DFT results

Formula; Space group; Case; Method; Remark; Work function [eV]
Zr₂TaSnSe₈ (zirconium tantalum tin selenide); -; neutral antisite Sn on the Se sublattice (SnSe) (site 7 of 8) in a sheet, 36-atom host supercell; r2SCAN+SOC; doubtful; 5.0
GdAu2Si2; I4/mmm; (100) surface, 6.3 Å film; HSE06; -; 4.4
InGaSTe; -; Hg replacing Ga (HgGa) in a sheet, 1-in-9 replacement; TASK; doubtful; 5.8
K₅LiSb₂ (potassium lithium antimonide); R-3m, rhombohedral; (10-10)-oriented surface, thickness t = 8.6 Å; HISS; -; 2.5